Simulation summary

According to MS0, WTiC2 (P31m) has a density of states within about 0.4 eV of the Fermi level of 0.409 states/eV per atom.

According to r²SCAN+D3(BJ), Zr$_{3}$S$_{2}$Se$_{4}$ (P3m1) has a lowest optical phonon at the zone centre (negative if imaginary) of 21.80 cm⁻¹.